DFT results

Crystal  Symmetry  Case  Theory  Result
Zr2CuAs4  P-4m2  -0.75% biaxial strain in the (001) plane  DFT (r2SCAN)  cell length a 3.737 Å; c 9.238 Å; density 7.024 g/cm³; mean distance to the closest neighbouring atom 2.585 Å; distance from copper to the closest atom in its first coordination shell 2.390 Å; longest Cu bond length in the first coordination shell 2.390 Å
Ti3RhCo2  P4/mmm, No. 123  -  hybrid DFT (HSE06)  DOS within ~0.4 eV of E_F 0.490 states/eV per atom; electron spin polarization in an energy window around E_F 45.44 %